First-principles data

ZnMoO4 (P2/c), Au substituting for Mo, 1 in 4 by hybrid DFT (HSE06) (remark: doubtful: it includes the strain energy of another functional's geometry) → substitutional energy 11.41 eV
LaIrO4 (P21/c), Ir-site Ru, 1/4 substitution by hybrid DFT (HSE06) (remark: doubtful: it includes the strain energy of another functional's geometry) → substitutional energy -3.16 eV
Fe3CoSi4 (R3), Fe-site Au, 1/12 substitution by DFT (r2SCAN) → substitutional energy 1.94 eV
niobium pentaiodide (P21/c), I-site Se (site 2 of 5), 1/20 substitution by SevenNet-0+D3(BJ) (machine-learned potential) → substitutional energy 0.73 eV